| compound | space group | case | theory | remark | defect formation energy [eV] |
|---|---|---|---|---|---|
| tetragonal PbTiO3 | P4mm | neutral Pb vacancy, 30-atom cell, from the pure elements | DFT (PBEsol) | - | 4.1 |
| Pt1 Se4 Sn1 | P-3m1 | neutral Se vacancy (V(Se)) (next to 3 Sn), 24-atom supercell, referenced to the pure elements | rev-vdW-DF2 | doubtful: it includes the strain energy of another functional's geometry | 1.0 |
| rutile hafnium oxide | P42/mnm | neutral H interstitial defect (H(i)), 24-atom simulation cell, O-rich chemical potentials | MACE-MPA-0 (machine-learned potential) | - | 0.1 |
| As1 Li2 P1 Zn2 | R3m | neutral As vacancy (V(As)), 24-atom supercell under +1.2% (0001) biaxial strain ({111} of the parent cubic lattice), pure-element chemical potentials | DFT (PBE) | - | 2.5 |
| ordered Ge0.75Si0.25 | P63mc | neutral Si vacancy (V(Si)), 32-atom simulation cell, Ge-rich chemical potentials | PET-OMat-S (machine-learned potential) | - | 2.3 |
| B2 N1 P1 | R3m | neutral B vacancy (V(B)) (next to 3 N and 1 P), 28-atom supercell, referenced to the pure elements | DFT (PBE) | - | 0.6 |
| ordered Ge0.5Si0.5O2 | P21 | neutral Ge antisite on the Si site (Ge(Si)), 24-atom supercell, referenced to the pure elements | LAK | doubtful: it includes the strain energy of another functional's geometry | 3.9 |
| S1 Se1 Te2 Zn4 | P-42m | neutral interstitial S (S(i)), 32-atom supercell, referenced to the pure elements | MACE-MPA-0 (machine-learned potential) | - | 0.9 |
| indium antimonide (InSb) | Cmcm | neutral Sb antisite on the In site (Sb(In)) (site 1 of 2), 24-atom simulation cell, Sb-rich chemical potentials | DFT (PBE) | - | 0.2 |
| H5 K3 Zn1 | I4/mcm | neutral K vacancy (V(K)) (10-fold site), 36-atom supercell, referenced to the pure elements | DFT (PBE) | doubtful: it includes the strain energy of another functional's geometry | 3.5 |
| alpha-TeO2 | P41212 | neutral Te vacancy, 24-atom cell, Te-rich | SevenNet-l3i5 (machine-learned potential) | - | 5.0 |
| C1 Ge7 | P3m1 | neutral C vacancy (V(C)), 32-atom simulation cell, C-rich chemical potentials | TPSS | doubtful: it includes the strain energy of another functional's geometry | -2.0 |
| C1 Ge5 | I-4m2 | neutral H interstitial defect (H(i)), 30-atom simulation cell, Ge-rich chemical potentials | DFT (PBE) | doubtful: it includes the strain energy of another functional's geometry | -0.3 |
| Ti2SiGe | P21/m | neutral Ti vacancy (site 2 of 4), 32-atom cell, from the pure elements | DFT (PBEsol) | - | 3.2 |
| C1 Cl1 La2 | R-3m | neutral Cl vacancy (V(Cl)), 28-atom supercell, referenced to the pure elements | LAK | doubtful: it includes the strain energy of another functional's geometry | 4.7 |
| Li2 Nb1 O6 Ta1 | R3 | neutral Nb antisite on the Ta site (Nb(Ta)), 40-atom supercell, referenced to the pure elements | DFT (PBE) | doubtful: it includes the strain energy of another functional's geometry | 0.7 |
| S10 Sn4 Ta1 | P-3m1 | neutral Sn vacancy (V(Sn)) (site 2 of 2), 45-atom supercell, referenced to the pure elements | MACE-MPA-0 (machine-learned potential) | doubtful: it includes the strain energy of another functional's geometry | 5.9 |
| ZrSi2-type hafnium disilicide | - | neutral H interstitial defect (H(i)), 30-atom simulation cell, Hf-rich chemical potentials | DFT (PBEsol) | - | 0.9 |
| TiTaNbC3 | P3m1 | neutral Ti-on-Nb antisite, 24-atom cell, from the pure elements | DFT (PBE) | - | -0.7 |
| Mo1 S3 Te1 W1 | P3m1 | neutral Mo antisite on the W site (Mo(W)), 24-atom supercell, referenced to the pure elements | DFT (LDA) | doubtful: it includes the strain energy of another functional's geometry | -0.2 |
| Sr2AsF | P4/mmm | neutral As vacancy, under -3% of biaxial strain in the (001) plane (on the ordered crystal's own axes), 32-atom cell, from the pure elements | DFT (PBEsol) | - | 3.8 |
| AuAg3 | Cmmm | neutral N interstitial, 32-atom cell, Au-rich | SevenNet-l3i5 (machine-learned potential) | - | 3.4 |
| ordered Hf0.5Ti0.5Si2 | F222 | neutral Ti vacancy (V(Ti)), 36-atom supercell, referenced to the pure elements | DFT (PBE) | doubtful: it includes the strain energy of another functional's geometry | 4.2 |
| S4 Sn1 Sr2 | Ama2 | neutral Sr vacancy (V(Sr)) (7-fold site), 28-atom supercell, referenced to the pure elements | DFT (PBEsol) | - | 6.0 |
| fcc palladium | - | neutral interstitial Pd (Pd(i)), 27-atom supercell, referenced to the pure elements | DFT (PBE) | doubtful | 6.0 |
| Ti2InN MAX phase | - | neutral Ti vacancy (V(Ti)), 32-atom supercell, referenced to the pure elements | SevenNet-l3i5 (machine-learned potential) | - | 2.3 |
| Na2 Nb1 O6 Ta1 | R3 | neutral O vacancy (V(O)) (site 2 of 2), 40-atom supercell, referenced to the pure elements | DFT (PBEsol) | doubtful: it includes the strain energy of another functional's geometry | 5.6 |
| Al3 Fe1 Lu2 | R-3m | neutral Al vacancy (V(Al)), 24-atom supercell, referenced to the pure elements | MACE-MPA-0 (machine-learned potential) | - | 2.1 |
| IrCo3 | P-6m2 | neutral Co vacancy (next to 9 Co and 3 Ir), 36-atom cell, Co-rich | MACE-MPA-0 (machine-learned potential) | - | 1.7 |
| Mo1 N2 Ti1 | P3m1 | neutral N vacancy (V(N)) (site 2 of 4), 32-atom supercell, referenced to the pure elements | PET-OMat-S (machine-learned potential) | - | 3.1 |
| Ca1 O4 Pd3 | Pm-3n | neutral Ca vacancy (V(Ca)), 32-atom supercell, referenced to the pure elements | SevenNet-l3i5 (machine-learned potential) | - | 6.2 |
| Mn1 Sb2 Se4 | P-1 | neutral Mn vacancy (V(Mn)) (site 2 of 2), 28-atom supercell, referenced to the pure elements | rVV10 | not the ground state | 0.6 |